lithium niobate-type MgTiO<sub>3</sub> by DFT-r2SCAN → mean phonon frequency (Mg) 326 cm-1, mean phonon frequency (Ti) 331 cm-1, mean phonon frequency (O) 450 cm-1
B2 MgAg in Pm-3m by DFT-r2SCAN → highest phonon energy 32 meV
Ti<sub>2</sub>SnO<sub>6</sub> in P-31m, trigonal, conduction electrons by HSE06 + spin-orbit coupling → Seebeck coefficient at 600 K (doping 1e+18 per cm³) -620 μV/K, Seebeck coefficient at 600 K (doping 1e+19 per cm³) -422 μV/K, Seebeck coefficient at 600 K (doping 1e+20 per cm³) -231 μV/K, Seebeck coefficient at 600 K (doping 1e+21 per cm³) -84 μV/K
wurtz-stannite AgCd<sub>2</sub>GaS<sub>4</sub>, positive charge carriers (holes) by HSE06 + spin-orbit coupling → Seebeck coefficient at 300 K (doping 1e+18 per cm³) 526 μV/K, Seebeck coefficient at 300 K (doping 1e+19 per cm³) 331 μV/K, Seebeck coefficient at 300 K (doping 1e+20 per cm³) 163 μV/K, Seebeck coefficient at 300 K (doping 1e+21 per cm³) 69 μV/K
Sr<sub>2</sub>NI in R-3m, rhombohedral by r²SCAN+rVV10 → nearest neighbours (Sr–N) 2.65 Å, nearest neighbours (Sr–I) 3.43 Å
ScMgPdGa in F-43m, cubic, Mg 2p core-level photoemission, reference: magnesium, in space group 194 by DFT-r2SCAN → binding energy from the Fermi level 49.03 eV, binding energy shift -0.47 eV, initial state part of the shift -0.82 eV, screening part of the shift 0.35 eV
ordered Mg<sub>0.25</sub>Hg<sub>0.75</sub>Te in I-42m, tetragonal by r²SCAN+rVV10 and r²SCAN → mean electronic permittivity 10.46
Ba2TaO4 in I4/mmm by PBEsol + spin-orbit coupling → superconducting temperature at other mu star (0.10) 0.61 K, superconducting temperature at other mu star (0.16) 0.00 K